We ran r2SCAN+rVV10 on AgTe2 (space group Pnnm) and found that its average net Bader charge per Ag atom is 0.18 e and its average net Bader charge per Te atom is -0.09 e.
When As2MnS4 (space group C2/m) is calculated with r2SCAN+rVV10, the average net Bader charge per Mn atom is 1.28 e, the average net Bader charge per As atom is 0.91 e and the average net Bader charge per S atom is -0.77 e.
When C4H12Cl4S2Sn (space group P2_1/c) is calculated with r2SCAN+rVV10, the average net Bader charge per Sn atom is 1.98 e, the average net Bader charge per C atom is -0.16 e, the average net Bader charge per H atom is 0.09 e, the average net Bader charge per S atom is 0.00 e and the average net Bader charge per Cl atom is -0.62 e.
When C2H3N3S (space group P2_1/c) is calculated with r2SCAN+rVV10, the average net Bader charge per C atom is 0.77 e, the average net Bader charge per H atom is 0.38 e, the average net Bader charge per N atom is -0.98 e and the average net Bader charge per S atom is 0.25 e.
When Ga2LaPd5 (space group Immm) is calculated with DFT-r2SCAN, the average net Bader charge per La atom is 1.63 e, the average net Bader charge per Pd atom is -0.49 e and the average net Bader charge per Ga atom is 0.42 e.
We ran DFT-r2SCAN on Sr5AuZn2 (space group I4/mcm) and found that its average net Bader charge per Sr atom is 1.13 e, its average net Bader charge per Au atom is -2.50 e and its average net Bader charge per Zn atom is -1.50 e.
When C4H12Cl2CuN20 (space group P4nc) is calculated with r2SCAN+rVV10, the average net Bader charge per Cu atom is 1.17 e, the average net Bader charge per C atom is 1.69 e, the average net Bader charge per N atom is -0.62 e, the average net Bader charge per H atom is 0.50 e and the average net Bader charge per Cl atom is -0.75 e.
When CrMn5Ta6 (space group Cmmm) is calculated with DFT-r2SCAN, the average net Bader charge per Ta atom is 0.67 e, the average net Bader charge per Cr atom is -0.30 e and the average net Bader charge per Mn atom is -0.74 e.
When FLuO3Se (space group P2_1/m) is calculated with DFT-r2SCAN, the average net Bader charge per Lu atom is 2.33 e, the average net Bader charge per Se atom is 2.11 e, the average net Bader charge per O atom is -1.21 e and the average net Bader charge per F atom is -0.81 e.
We ran DFT-r2SCAN on Ge2NdPt (space group Immm) and found that its average net Bader charge per Nd atom is 1.59 e, its average net Bader charge per Pt atom is -1.27 e and its average net Bader charge per Ge atom is -0.16 e.
When EuI4Sn (space group P2/m) is calculated with r2SCAN+rVV10, the average net Bader charge per Eu atom is 1.46 e, the average net Bader charge per Sn atom is 0.97 e and the average net Bader charge per I atom is -0.61 e.
When BaPt2Zn3 (space group Cmcm) is calculated with DFT-r2SCAN, the average net Bader charge per Ba atom is 1.26 e, the average net Bader charge per Pt atom is -0.99 e and the average net Bader charge per Zn atom is 0.24 e.
We ran r2SCAN+rVV10 on Bi2Cs2LiLu (space group Ibam) and found that its average net Bader charge per Cs atom is 0.68 e, its average net Bader charge per Li atom is 0.87 e, its average net Bader charge per Lu atom is 1.53 e and its average net Bader charge per Bi atom is -1.88 e.
When AgPd4Rh (space group Fddd) is calculated with DFT-r2SCAN, the average net Bader charge per Rh atom is 0.10 e, the average net Bader charge per Pd atom is -0.06 e and the average net Bader charge per Ag atom is 0.14 e.
We ran DFT-r2SCAN on CuNiRh (space group P2_1/m) and found that its average net Bader charge per Ni atom is 0.13 e, its average net Bader charge per Rh atom is -0.23 e and its average net Bader charge per Cu atom is 0.10 e.
When AlAuTi2 (space group P4/mmm) is calculated with DFT-r2SCAN, the average net Bader charge per Ti atom is 1.08 e, the average net Bader charge per Au atom is -2.48 e and the average net Bader charge per Al atom is 0.32 e.
We ran DFT-r2SCAN on OPSbSc3 (space group P2_1/m) and found that its average net Bader charge per Sc atom is 1.71 e, its average net Bader charge per Sb atom is -1.79 e, its average net Bader charge per P atom is -1.95 e and its average net Bader charge per O atom is -1.39 e.
We ran r2SCAN+U on Y3Ga3V2O12 (space group C2/c) and found that its average net Bader charge per Y atom is 2.28 e, its average net Bader charge per Ga atom is 1.90 e, its average net Bader charge per V atom is 1.98 e and its average net Bader charge per O atom is -1.37 e.
When La6PS2Se3 (space group C2/m) is calculated with r2SCAN+rVV10, the average net Bader charge per La atom is 1.58 e, the average net Bader charge per P atom is -1.90 e, the average net Bader charge per Se atom is -1.46 e and the average net Bader charge per S atom is -1.60 e.
When Cs2MgInSb2 (space group Ibam) is calculated with r2SCAN+rVV10, the average net Bader charge per Cs atom is 0.68 e, the average net Bader charge per Mg atom is 1.49 e, the average net Bader charge per In atom is 0.25 e and the average net Bader charge per Sb atom is -1.55 e.
When Ga2Sc3 (space group P4/mbm) is calculated with DFT-r2SCAN, the average net Bader charge per Sc atom is 1.28 e and the average net Bader charge per Ga atom is -1.93 e.
We ran DFT-r2SCAN on Au2LaSi (space group Cmcm) and found that its average net Bader charge per La atom is 1.63 e, its average net Bader charge per Au atom is -0.85 e and its average net Bader charge per Si atom is 0.07 e.
We ran DFT-r2SCAN on Au2Er2In (space group P4/mbm) and found that its average net Bader charge per Er atom is 1.68 e, its average net Bader charge per Au atom is -1.53 e and its average net Bader charge per In atom is -0.29 e.
We ran DFT-r2SCAN on Cu5Pt3 (space group Cmmm) and found that its average net Bader charge per Pt atom is -0.51 e and its average net Bader charge per Cu atom is 0.31 e.
When Ru4Ta3 (space group Pnma) is calculated with DFT-r2SCAN, the average net Bader charge per Ta atom is 1.32 e and the average net Bader charge per Ru atom is -0.99 e.
We ran r2SCAN+U on hexagonal FeLuO3 (space group P6_3cm) and found that its average net Bader charge per Lu atom is 2.21 e, its average net Bader charge per Fe atom is 1.87 e and its average net Bader charge per O atom is -1.36 e.
We ran r2SCAN+U on CoO6Pb2Te (space group P-1) and found that its average net Bader charge per Pb atom is 1.45 e, its average net Bader charge per Co atom is 1.48 e, its average net Bader charge per Te atom is 3.40 e and its average net Bader charge per O atom is -1.30 e.
When AsCoTa2 (space group P2_1/m) is calculated with DFT-r2SCAN, the average net Bader charge per Ta atom is 1.18 e, the average net Bader charge per Co atom is -1.07 e and the average net Bader charge per As atom is -1.30 e.
We ran DFT-r2SCAN on Pt2SnSr5 (space group I4/mcm) and found that its average net Bader charge per Sr atom is 1.24 e, its average net Bader charge per Pt atom is -1.88 e and its average net Bader charge per Sn atom is -2.46 e.
We ran r2SCAN+U on vanadium oxydifluoride (VOF2) (space group P1) and found that its average net Bader charge per V atom is 2.29 e, its average net Bader charge per O atom is -0.88 e and its average net Bader charge per F atom is -0.71 e.
We ran DFT-r2SCAN on B24Ba3La (space group P4/mmm) and found that its average net Bader charge per Ba atom is 1.41 e, its average net Bader charge per La atom is 1.83 e and its average net Bader charge per B atom is -0.25 e.
We ran DFT-r2SCAN on Sr3CuRhO6 (space group C2/c) and found that its average net Bader charge per Sr atom is 1.59 e, its average net Bader charge per Cu atom is 1.06 e, its average net Bader charge per Rh atom is 1.50 e and its average net Bader charge per O atom is -1.22 e.